DFT results

formula & case & functional & remark & reactant-complex free energy at 25 °C, referenced to the free reactants [kJ mol⁻¹] & relative Gibbs energy of the intermediate adduct (25 °C, separated reactants taken as zero) [kJ mol⁻¹] & ΔG(TS2, Si–O cleavage + H transfer) vs. separated reactants at 25 °C [kJ mol⁻¹] & Gibbs free energy of the product complex relative to the separated reactants at 25 °C [kJ mol⁻¹] \\
\hline
aqueous-phase scission of the silicon–oxygen bond in SiF$_3$-OSiH$_3$ (a molecular model for SiO$_2$) by the OH⁻ ion & no further explicit waters, etchant at 1 mol/L, associative path & ωB97M-V/SMD//B3LYP-D4 & this method missed its lab check; with so few waters the separated reactants lie too high, so the etchant seems too reactive & 15.1 & -135.1 & -42.3 & -90.6 \\